Simulation summary

Calculations on ordered SrZr0.25Ti0.75O3 [I4mm, No. 107] with r2SCAN meta-GGA yield a net magnetic moment of 0.00 μB/atom.
With HSE06 hybrid DFT, we obtain for PbBi2O6 [P42/mnm, No. 136] a net magnetic moment of 0.00 μB/atom.
Calculations on AgSe2 [Pa-3, No. 205] with r²SCAN+rVV10 yield a net magnetic moment of 0.00 μB/atom.
With r2SCAN meta-GGA, we obtain for Sr3Pd3In [Cmcm] a net magnetic moment of 0.00 μB/atom.
Calculations on two-layer pseudowollastonite (CaSiO3) with HSE06 hybrid DFT yield a net magnetic moment of 0.00 μB/atom.
Calculations on Sr12Al14O33 [I-4] with HSE06 hybrid DFT yield a net magnetic moment of 0.00 μB/atom.
With r2SCAN meta-GGA, we obtain for cubic Y2O3 a net magnetic moment of 0.00 μB/atom.
Calculations on Y12Ni6Pb [Im-3] with r2SCAN meta-GGA (remark: the magnetic order is undecided) yield a net magnetic moment of 0.09 μB/atom.
With r²SCAN+rVV10, we obtain for LaPdIn [P-62m] a net magnetic moment of 0.00 μB/atom.
Calculations on YNi7O12 [Im-3, No. 204] with r2SCAN meta-GGA yield a net magnetic moment of 0.35 μB/atom.
Calculations on La2Sc2O5 [Imma, No. 74] with r2SCAN meta-GGA yield a net magnetic moment of 0.00 μB/atom.
With r2SCAN meta-GGA, we obtain for Nb2V2C3 [C2/m, No. 12] a net magnetic moment of 0.00 μB/atom.
Calculations on CsCl-type CoGa with DFT (PBEsol) yield a net magnetic moment of 0.00 μB/atom.
With r2SCAN meta-GGA, we obtain for Mn3OF5 [Cmmm, No. 65] a net magnetic moment of 0.00 μB/atom.
Calculations on Ti6O [P-31c, No. 163] with r2SCAN meta-GGA yield a net magnetic moment of 0.00 μB/atom.
With PBE0, we obtain for AlAsO3 [Pnma] a net magnetic moment of 0.00 μB/atom.